First-principles data

Formula; Space group; System; Theory; Remark; Result
Mg₂SeTe₃Zn₂; R3m, #160; uniaxial [112̄0] strain of -1%; PET-MAD-S 1.6 (machine-learned potential); -; lowest zone-centre optic mode frequency (negative when imaginary) 31.44 cm⁻¹
BaCuFP; P4/nmm, #129; lattice parameters set to BaMnPF values; MACE-MPA-0 (machine-learned potential); doubtful: it relaxed to a cell whose proportions differ from the given one's by over 8%; lowest zone-centre optic mode frequency (negative when imaginary) 60.98 cm⁻¹
LiPd₆Pt₄Zn; I4/mmm, #139; -; PBEsol; -; lowest zone-centre optic mode frequency (negative when imaginary) 61.62 cm⁻¹
CuF₆Sn; P1̄, #2; -; HSE06; -; lowest zone-centre optic mode frequency (negative when imaginary) 78.40 cm⁻¹
Pt₂Se₃Te; P3m1, #156; under 0.5 GPa; rVV10; -; lowest zone-centre optic mode frequency (negative when imaginary) 35.44 cm⁻¹
TaP (tantalum monophosphide); Pnma, #62; -; GAM; doubtful: it relaxed to a cell whose proportions differ from the given one's by over 8%; lowest zone-centre optic mode frequency (negative when imaginary) 134.1 cm⁻¹
Ni₂SnTa₂; Cmmm, #65; lattice parameters set to Zr₂Ni₂Sn values; HSE06; -; lowest zone-centre optic mode frequency (negative when imaginary) -51.79 cm⁻¹
GeHf3C3Sn; Amm2; -; PBEsol; -; lowest zone-centre optic mode frequency (negative when imaginary) 37.24 cm⁻¹
GaLi₂ScSe₄; I4̄, #82; -; r2SCAN; -; "lowest zone-centre optic mode frequency (negative when imaginary) 70.56 cm⁻¹; average electronic part of the relative permittivity 5.042; directionally averaged long-wavelength refractive index 2.245; optical birefringence (extraordinary minus ordinary) 0.072"
F₆LiTlZr; P312, #149; -3% (0001) biaxial strain; PBEsol; -; "lowest zone-centre optic mode frequency (negative when imaginary) 48.88 cm⁻¹; average electronic part of the relative permittivity 2.429; directionally averaged long-wavelength refractive index 1.559; optical birefringence (extraordinary minus ordinary) 0.038"
LuHAt2; P63/mmc; at 2 GPa; HSE06+D3; -; lowest zone-centre optic mode frequency (negative when imaginary) 16.45 cm⁻¹
stannite-type copper manganese tin selenide; -; -1% (001) biaxial strain; r2SCAN; -; lowest zone-centre optic mode frequency (negative when imaginary) 54.24 cm⁻¹